DFT results

| Compound | Functional | Cu-C bond length in the transition state (breaking bond) [Å] | TS C···H distance (bond formation) [Å] | ν‡ (magnitude of the imaginary frequency, fixed slab) [1/cm] | q_Bader(ads) at the TS [e] | Zero-point energy contribution to the forward activation barrier [eV] |
|---|---|---|---|---|---|---|
| reaction Cu(C2H5)* + H* → Cu* + C2H6* on Al/Cu-terminated θ-CuAl2(101) | rev-vdW-DF2 | 2.12 | 1.80 | 727 | -0.84 | -0.03 |